Task: estimate the HSE result for a boron dopant on a carbon site in 3C-SiC (remark: a lower state may be missing; not checked against measurements).
Answer: ZPL of the conduction-band-to-defect transition (initial charge state 0) 1.54 eV, relaxation energy for electron capture in charge state 0 0.39 eV, mean energy of the phonons coupled to electron capture by a center of charge 0 88 meV, Huang–Rhys factor (lower bound) for electron capture in the 0 charge state 4.4, configuration-coordinate crossing-point barrier for electron capture by the 0 charge state 0.85 eV and luminescence peak if a centre of charge 0 captures an electron radiatively 1.15 eV

Q: What does DD-RSH-CAM give for Ti on Hf's site in HfO2 in Pca21 (remark: this method missed its lab check on levels)?
A: The zero-phonon line for hole capture in charge state -1 is 4.15 eV, the reorganization energy for hole capture by the q = -1 defect is 1.15 eV, the mean phonon energy ħω for hole capture at q = -1 is 70 meV, the Huang–Rhys factor (lower bound) for hole capture in the -1 charge state is 16.4, the classical hole capture barrier (q = -1) is 1.96 eV and the emission peak energy for radiative hole capture in charge state -1 is 3.00 eV.

Task: estimate the HSE result for an interstitial ruthenium atom in c-BN (remark: a lower state may be missing; a charge may not be stable; this method missed its lab check on levels).
Answer: zero-phonon line for hole capture in charge state +1 3.63 eV, reorganization energy for hole capture by the q = +1 defect 0.74 eV, mean phonon energy ħω for hole capture at q = +1 112 meV, Huang–Rhys factor (lower bound) for hole capture in the +1 charge state 6.7, classical hole capture barrier (q = +1) 2.80 eV and emission peak energy for radiative hole capture in charge state +1 2.88 eV

Task: estimate the DD-RSH-CAM result for a nickel substitutional in cubic diamond (C) (remark: this method missed its lab check on levels).
Answer: ZPL of the conduction-band-to-defect transition (initial charge state 0) 3.35 eV, relaxation energy for electron capture in charge state 0 0.17 eV, mean energy of the phonons coupled to electron capture by a center of charge 0 113 meV, Huang–Rhys factor (lower bound) for electron capture in the 0 charge state 1.5, configuration-coordinate crossing-point barrier for electron capture by the 0 charge state 14.89 eV and luminescence peak if a centre of charge 0 captures an electron radiatively 3.18 eV

Task: estimate the HSE result for a molybdenum dopant on an aluminum site in B3 AlP.
Answer: zero-phonon line for hole capture in charge state 0 1.46 eV, reorganization energy for hole capture by the q = 0 defect 0.26 eV, mean phonon energy ħω for hole capture at q = 0 41 meV, Huang–Rhys factor (lower bound) for hole capture in the 0 charge state 6.2, classical hole capture barrier (q = 0) 1.40 eV and emission peak energy for radiative hole capture in charge state 0 1.20 eV

Q: What does HSE give for an interstitial phosphorus atom in ordered Hf0.5Zr0.5O2 in Cmmm (remark: a lower state may be missing; a charge may not be stable; this method missed its lab check on levels)?
A: The zero-phonon line for hole capture in charge state -4 is 4.80 eV, the reorganization energy for hole capture by the q = -4 defect is 0.65 eV, the mean phonon energy ħω for hole capture at q = -4 is 64 meV, the Huang–Rhys factor (lower bound) for hole capture in the -4 charge state is 10.2, the classical hole capture barrier (q = -4) is 6.66 eV and the emission peak energy for radiative hole capture in charge state -4 is 4.15 eV.

Task: estimate the DD-RSH-CAM result for H on O's site in rutile TiO2 in P42/mnm (remark: this method missed its lab check on levels).
Answer: zero-phonon line for hole capture in charge state 0 3.32 eV, reorganization energy for hole capture by the q = 0 defect 1.13 eV, mean phonon energy ħω for hole capture at q = 0 89 meV, Huang–Rhys factor (lower bound) for hole capture in the 0 charge state 12.7, classical hole capture barrier (q = 0) 1.06 eV and emission peak energy for radiative hole capture in charge state 0 2.19 eV

Q: What does r²SCAN with HSE06 band edges give for a magnesium dopant on an yttrium site in YAl3N4 (yttrium aluminum nitride) in Cm (ordered alloy) (remark: this method missed its lab check on levels)?
A: The ZPL of the conduction-band-to-defect transition (initial charge state 0) is 2.53 eV, the relaxation energy for electron capture in charge state 0 is 0.67 eV, the mean energy of the phonons coupled to electron capture by a center of charge 0 is 67 meV, the Huang–Rhys factor (lower bound) for electron capture in the 0 charge state is 9.9, the configuration-coordinate crossing-point barrier for electron capture by the 0 charge state is 1.30 eV and the 300 K emission peak width (FWHM) for capture of a CBM electron by the 0 charge state is 0.54 eV.

Task: estimate the HSE result for a platinum dopant on an yttrium site in bixbyite Y2O3 (24d site, 6-fold O coordination, mean distance 2.28 Å) (remark: a charge may not be stable).
Answer: ZPL of the conduction-band-to-defect transition (initial charge state 0) 3.12 eV, relaxation energy for electron capture in charge state 0 1.51 eV, mean energy of the phonons coupled to electron capture by a center of charge 0 47 meV, configuration-coordinate crossing-point barrier for electron capture by the 0 charge state 0.43 eV, luminescence peak if a centre of charge 0 captures an electron radiatively 1.61 eV and 300 K emission peak width (FWHM) for capture of a CBM electron by the 0 charge state 0.74 eV

Q: What does r²SCAN with HSE06 band edges give for a bromine dopant on an oxygen site in beta-Ga2O3 in C2/m (4i site, CN = 3 (Ga), mean d = 1.91 Å) (remark: the carriers may be the host's own; a charge may not be stable; this method missed its lab check on levels)?
A: The ZPL of the conduction-band-to-defect transition (initial charge state +2) is 3.74 eV, the relaxation energy for electron capture in charge state +2 is 0.71 eV, the mean energy of the phonons coupled to electron capture by a center of charge +2 is 41 meV, the Huang–Rhys factor (lower bound) for electron capture in the +2 charge state is 17.5, the configuration-coordinate crossing-point barrier for electron capture by the +2 charge state is 3.20 eV and the 300 K emission peak width (FWHM) for capture of a CBM electron by the +2 charge state is 0.50 eV.

Q: What does HSE give for a lithium dopant on a silicon site in β-Si3N4?
A: The ZPL of the conduction-band-to-defect transition (initial charge state -2) is 3.53 eV, the relaxation energy for electron capture in charge state -2 is 0.91 eV, the mean energy of the phonons coupled to electron capture by a center of charge -2 is 98 meV, the Huang–Rhys factor (lower bound) for electron capture in the -2 charge state is 9.3, the configuration-coordinate crossing-point barrier for electron capture by the -2 charge state is 1.88 eV and the luminescence peak if a centre of charge -2 captures an electron radiatively is 2.62 eV.

Task: estimate the HSE result for a molybdenum dopant on a boron site in Al7BN8 in Cm (ordered alloy).
Answer: zero-phonon line for hole capture in charge state 0 3.25 eV, reorganization energy for hole capture by the q = 0 defect 0.80 eV, mean phonon energy ħω for hole capture at q = 0 85 meV, Huang–Rhys factor (lower bound) for hole capture in the 0 charge state 9.4, classical hole capture barrier (q = 0) 1.88 eV and emission peak energy for radiative hole capture in charge state 0 2.45 eV

Q: What does r²SCAN with HSE06 band edges give for an interstitial palladium atom in bixbyite In2O3 in Ia-3 (remark: a lower state may be missing; an unsure finite-size correction)?
A: The ZPL of the conduction-band-to-defect transition (initial charge state +3) is 1.61 eV, the relaxation energy for electron capture in charge state +3 is 1.08 eV, the mean energy of the phonons coupled to electron capture by a center of charge +3 is 56 meV, the Huang–Rhys factor (lower bound) for electron capture in the +3 charge state is 19.2 and the configuration-coordinate crossing-point barrier for electron capture by the +3 charge state is 0.06 eV.

Q: What does DD-RSH-CAM give for a niobium dopant on a silicon site in α-quartz SiO2 in P3221 (remark: this method missed its lab check on levels)?
A: The zero-phonon line for hole capture in charge state 0 is 6.48 eV, the reorganization energy for hole capture by the q = 0 defect is 1.63 eV, the mean phonon energy ħω for hole capture at q = 0 is 101 meV, the Huang–Rhys factor (lower bound) for hole capture in the 0 charge state is 16.1, the classical hole capture barrier (q = 0) is 3.61 eV and the emission peak energy for radiative hole capture in charge state 0 is 4.85 eV.

Q: What does HSE give for an interstitial platinum atom in zinc blende InP (remark: a lower state may be missing; this method missed its lab check on levels)?
A: The ZPL of the conduction-band-to-defect transition (initial charge state +1) is 1.03 eV, the relaxation energy for electron capture in charge state +1 is 0.19 eV, the mean energy of the phonons coupled to electron capture by a center of charge +1 is 26 meV, the Huang–Rhys factor (lower bound) for electron capture in the +1 charge state is 7.2, the configuration-coordinate crossing-point barrier for electron capture by the +1 charge state is 0.93 eV and the luminescence peak if a centre of charge +1 captures an electron radiatively is 0.84 eV.

Task: estimate the r²SCAN with HSE06 band edges result for Ga on Pb's site in tetragonal PbTiO3 in P4mm (remark: this method missed its lab check on levels).
Answer: zero-phonon line for hole capture in charge state -1 2.03 eV, reorganization energy for hole capture by the q = -1 defect 1.53 eV, mean phonon energy ħω for hole capture at q = -1 32 meV, Huang–Rhys factor (lower bound) for hole capture in the -1 charge state 48.3 and classical hole capture barrier (q = -1) 0.04 eV

Q: What does HSE give for a tin dopant on a zinc site in zinc blende ZnSe?
A: The zero-phonon line for hole capture in charge state +1 is 1.22 eV, the reorganization energy for hole capture by the q = +1 defect is 0.50 eV, the mean phonon energy ħω for hole capture at q = +1 is 22 meV, the Huang–Rhys factor (lower bound) for hole capture in the +1 charge state is 22.2, the classical hole capture barrier (q = +1) is 0.27 eV and the emission peak energy for radiative hole capture in charge state +1 is 0.73 eV.

Task: estimate the HSE result for an indium dopant on a tantalum site in B-Ta2O5 in C2/c.
Answer: ZPL of the conduction-band-to-defect transition (initial charge state -1) 3.50 eV, relaxation energy for electron capture in charge state -1 1.69 eV, mean energy of the phonons coupled to electron capture by a center of charge -1 50 meV, Huang–Rhys factor (lower bound) for electron capture in the -1 charge state 33.7, configuration-coordinate crossing-point barrier for electron capture by the -1 charge state 0.48 eV and luminescence peak if a centre of charge -1 captures an electron radiatively 1.81 eV

Q: What does HSE give for a chromium substitutional in diamond cubic Si (remark: may be too deep; this method missed its lab check on levels)?
A: The zero-phonon line for hole capture in charge state -1 is 0.91 eV.

Task: estimate the r²SCAN+rVV10 with HSE06 band edges result for O on Te's site in ZnTe in F-43m (remark: a charge may not be stable).
Answer: zero-phonon line for hole capture in charge state -1 1.73 eV, reorganization energy for hole capture by the q = -1 defect 0.23 eV, mean phonon energy ħω for hole capture at q = -1 15 meV, classical hole capture barrier (q = -1) 2.49 eV and emission linewidth at 300 K for hole capture by the -1 charge state 0.26 eV

Task: estimate the r²SCAN with HSE06 band edges result for an interstitial copper atom in rhombohedral BaTiO3 (remark: a lower state may be missing).
Answer: ZPL of the conduction-band-to-defect transition (initial charge state +3) 2.56 eV, relaxation energy for electron capture in charge state +3 0.78 eV, mean energy of the phonons coupled to electron capture by a center of charge +3 73 meV, Huang–Rhys factor (lower bound) for electron capture in the +3 charge state 10.7, configuration-coordinate crossing-point barrier for electron capture by the +3 charge state 1.01 eV and 300 K emission peak width (FWHM) for capture of a CBM electron by the +3 charge state 0.60 eV

Q: What does r²SCAN+rVV10 with HSE06 band edges give for an interstitial molybdenum atom in trigonal Te in P3121 (remark: an unsure finite-size correction; a lower state may be missing; a charge may not be stable; this method missed its lab check on levels)?
A: The ZPL of the conduction-band-to-defect transition (initial charge state +2) is 0.35 eV, the relaxation energy for electron capture in charge state +2 is 0.06 eV and the 300 K emission peak width (FWHM) for capture of a CBM electron by the +2 charge state is 0.13 eV.

Q: What does HSE give for an interstitial nitrogen atom in ordered InAs0.25P0.75 in P-43m (ordered alloy) (remark: a lower state may be missing; this method missed its lab check on levels)?
A: The ZPL of the conduction-band-to-defect transition (initial charge state +1) is 0.83 eV, the relaxation energy for electron capture in charge state +1 is 0.28 eV, the mean energy of the phonons coupled to electron capture by a center of charge +1 is 35 meV, the Huang–Rhys factor (lower bound) for electron capture in the +1 charge state is 8.0, the configuration-coordinate crossing-point barrier for electron capture by the +1 charge state is 0.27 eV and the luminescence peak if a centre of charge +1 captures an electron radiatively is 0.55 eV.

Q: What does HSE give for an interstitial molybdenum atom in cubic SrTiO3 in Pm-3m (remark: a lower state may be missing; an unsure finite-size correction; this method missed its lab check on levels)?
A: The ZPL of the conduction-band-to-defect transition (initial charge state +6) is 1.76 eV, the relaxation energy for electron capture in charge state +6 is 1.31 eV, the mean energy of the phonons coupled to electron capture by a center of charge +6 is 77 meV, the Huang–Rhys factor (lower bound) for electron capture in the +6 charge state is 17.1 and the configuration-coordinate crossing-point barrier for electron capture by the +6 charge state is 0.04 eV.

Q: What does HSE give for an interstitial iron atom in cubic GaP (remark: a lower state may be missing; this method missed its lab check on levels)?
A: The zero-phonon line for hole capture in charge state 0 is 1.76 eV, the reorganization energy for hole capture by the q = 0 defect is 0.37 eV, the emission peak energy for radiative hole capture in charge state 0 is 1.39 eV and the emission linewidth at 300 K for hole capture by the 0 charge state is 0.34 eV.

Q: What does DD-RSH-CAM give for a sodium dopant on a magnesium site in MgO (magnesium oxide) in Fm-3m (remark: a lower state may be missing; this method missed its lab check on levels)?
A: The ZPL of the conduction-band-to-defect transition (initial charge state 0) is 6.76 eV, the relaxation energy for electron capture in charge state 0 is 1.55 eV, the mean energy of the phonons coupled to electron capture by a center of charge 0 is 66 meV, the Huang–Rhys factor (lower bound) for electron capture in the 0 charge state is 23.4, the configuration-coordinate crossing-point barrier for electron capture by the 0 charge state is 4.40 eV and the luminescence peak if a centre of charge 0 captures an electron radiatively is 5.21 eV.

Q: What does HSE give for an iodine dopant on a selenium site in 2H-WSe2 (remark: this method missed its lab check on levels)?
A: The zero-phonon line for hole capture in charge state 0 is 1.23 eV, the reorganization energy for hole capture by the q = 0 defect is 0.07 eV, the emission peak energy for radiative hole capture in charge state 0 is 1.15 eV and the emission linewidth at 300 K for hole capture by the 0 charge state is 0.14 eV.

Task: estimate the HSE result for In on Mo's site in 3R-MoS2 in R3m (remark: not checked against measurements).
Answer: ZPL of the conduction-band-to-defect transition (initial charge state 0) 0.98 eV, relaxation energy for electron capture in charge state 0 0.07 eV, luminescence peak if a centre of charge 0 captures an electron radiatively 0.91 eV and 300 K emission peak width (FWHM) for capture of a CBM electron by the 0 charge state 0.14 eV

Task: estimate the HSE result for a niobium dopant on an indium site in ZnInGaO4 (zinc indium gallium oxide) in R3m.
Answer: zero-phonon line for hole capture in charge state +1 2.82 eV, reorganization energy for hole capture by the q = +1 defect 0.99 eV, mean phonon energy ħω for hole capture at q = +1 72 meV, Huang–Rhys factor (lower bound) for hole capture in the +1 charge state 13.8, classical hole capture barrier (q = +1) 0.85 eV and emission peak energy for radiative hole capture in charge state +1 1.83 eV

Q: What does r²SCAN+rVV10 with HSE06 band edges give for a phosphorus dopant on an aluminum site in ordered In0.75Al0.25As in P-43m (ordered alloy)?
A: The zero-phonon line for hole capture in charge state +1 is 0.58 eV, the reorganization energy for hole capture by the q = +1 defect is 0.18 eV, the mean phonon energy ħω for hole capture at q = +1 is 22 meV, the Huang–Rhys factor (lower bound) for hole capture in the +1 charge state is 8.3, the classical hole capture barrier (q = +1) is 0.23 eV and the emission linewidth at 300 K for hole capture by the +1 charge state is 0.23 eV.

Task: estimate the DD-RSH-CAM result for a nickel dopant on an aluminum site in wurtzite AlN (remark: this method missed its lab check on levels).
Answer: ZPL of the conduction-band-to-defect transition (initial charge state 0) 4.05 eV, relaxation energy for electron capture in charge state 0 0.84 eV, mean energy of the phonons coupled to electron capture by a center of charge 0 90 meV, Huang–Rhys factor (lower bound) for electron capture in the 0 charge state 9.3, configuration-coordinate crossing-point barrier for electron capture by the 0 charge state 3.08 eV and luminescence peak if a centre of charge 0 captures an electron radiatively 3.21 eV

Q: What does DD-RSH-CAM give for a cobalt dopant on a germanium site in zinc blende Ge0.5Si0.5 in F-43m (remark: this method missed its lab check on levels)?
A: The zero-phonon line for hole capture in charge state -1 is 0.56 eV, the reorganization energy for hole capture by the q = -1 defect is 0.12 eV, the mean phonon energy ħω for hole capture at q = -1 is 35 meV, the Huang–Rhys factor (lower bound) for hole capture in the -1 charge state is 3.3, the classical hole capture barrier (q = -1) is 0.43 eV and the emission peak energy for radiative hole capture in charge state -1 is 0.45 eV.